Calculated properties

Crystal & Symmetry & System & Functional & Remark & ΔHf [eV/atom] & measured \\
\hline
NiFe₃B₂ & Fmm2 & - & DFT (LDA) & doubtful: it includes the strain energy of another functional's geometry & -0.39 & - \\
chalcopyrite silver indium telluride & - & - & DFT-PBE & - & -0.29 & formation enthalpy = -0.3187 eV/atom \\
GaInPSb & Pmm2 & - & DFT-PBE & - & -0.15 & - \\
orthorhombic barium hydride & - & - & PBE+D3(BJ) & doubtful: it includes the strain energy of another functional's geometry & -0.56 & formation enthalpy = -171.1 kJ/mol, or -0.5911 eV/atom (298 K) \\
In₅PSb₄ & R3m & - & PBE+D3(BJ) & doubtful: it includes the strain energy of another functional's geometry & -0.03 & - \\
GaIn₃P₄ & R3m & - & DFT-PBE & doubtful: it includes the strain energy of another functional's geometry & -0.27 & - \\
Al₄Mo₆Nb₅Ta & C2 & - & vdW-DF & doubtful: it includes the strain energy of another functional's geometry & -0.20 & - \\
litharge (lead(II) oxide) & - & - & DFT (LDA) & - & -1.29 & formation enthalpy = -52.4 kcal/mol (red, II) \\
aluminum sulfide & Cc & - & DFT-PBEsol & - & -1.06 & Al2S3 (P61): formation enthalpy = -172.9 kcal/mol (298 K, combustion microbomb calorimetry) \\
NiRu₅ & P6̄m2 & - & MACE-MPA-0 (machine-learned potential) & - & 0.06 & - \\
Mn₂Sr₂O₅ & P4/mmm & moments aligned ferromagnetically & DFT-PBEsol & - & -2.33 & - \\
Nb₂Pb₄O₉ & P3̄m1 & - & SCAN & doubtful: it includes the strain energy of another functional's geometry & -1.94 & - \\
AlScYN₃ & P3m1 & - & DFT-PBE & doubtful: it includes the strain energy of another functional's geometry & -1.47 & - \\
PbSnCa₆O₂ & Fm3̄m & - & DFT-PBE & - & -1.60 & - \\
WCoP & Pnma & - & DFT-PBE & - & -0.45 & - \\
Ti₂HfN₃ & P3̄m1 & - & vdW-DF-cx & doubtful: it includes the strain energy of another functional's geometry & -2.17 & - \\